First-principles data

mBEEF gives Sr2IrH5 [I4mm, no. 107] (+3.6% [001] uniaxial strain, lateral dimensions fixed) a strain energy of 4.764 meV per atom and a tension-positive uniaxial stress of 3.237 GPa.
r2SCAN gives PbGeSeTe [R3m, no. 160] (remark: doubtful) an average κ_L at 300 K of 1.004 W/mK, a lattice thermal conductivity parallel to c (300 K) of 0.626 W/mK and an average κ_L at 300 K (isotopically pure) of 1.008 W/mK.
HSE06 gives In5Ga2Sb7 [I-4m2, no. 119] a computed smallest direct gap of 0.293 eV.
mBJ gives Pt2SSe [P-4m2, no. 115] (uniaxial strain ∥ [110]: -2%) a computed bandgap energy of 0.59 eV.
r²SCAN+D3(BJ)-ATM gives NaIrS2 [P-3m1, no. 164] (remark: without LO-TO splitting) a highest phonon wavenumber at q = 0 (without LO–TO splitting) of 350 1/cm.
PBEsol gives Ir4Mg3In5 [P-43m, no. 215] a computed bandgap energy of 0.00 eV.
r2SCAN gives Na2BiOF5 [I4mm, no. 107] (remark: without LO-TO splitting) a highest phonon wavenumber at q = 0 (without LO–TO splitting) of 675 1/cm.
PET-MAD-S 1.6 (machine-learned potential) gives Cu2HgPbS4 [I-42m, no. 121] (remark: metallic, and in good metals electrons carry most of the heat; the lattice part leaves out scattering by electrons, so may be too high) a lowest zone-center optical phonon frequency (negative if imaginary) of 46.69 1/cm, an average κ_L at 300 K of 1.553 W/mK, a phonon thermal conductivity perpendicular to the c-axis at 300 K of 1.815 W/mK, a lattice thermal conductivity parallel to c (300 K) of 1.030 W/mK and an average κ_L at 300 K (isotopically pure) of 1.559 W/mK.
HSE06 predicts that Ag2HgSiSTe3 [Cm] has a ΔH_f of -0.26 eV/atom.
PET-OMAD-S (machine-learned potential) predicts that BaPt2Zn2 [I4/mmm, no. 139] has a ΔH_f of -0.58 eV/atom.
r2SCAN predicts that MoPt3 [I4/mmm, no. 139] has a density of electronic states g(E) within roughly 0.2 eV on either side of the Fermi level of 0.717 states/eV per atom and an average electron speed at the Fermi level of 4.585 10⁵ m/s.
PET-OMat-S (machine-learned potential) gives CuTiGe [I4/mmm, no. 139] an elastic stiffness constant C44 of 59.15 GPa, a ν (Hill average) of 0.278, an aggregate compressional wave velocity V_P of 5.629 km s⁻¹, a transverse sound velocity v_t of the polycrystalline aggregate of 3.122 km s⁻¹ and a Debye temperature (elastic) of 422.3 K.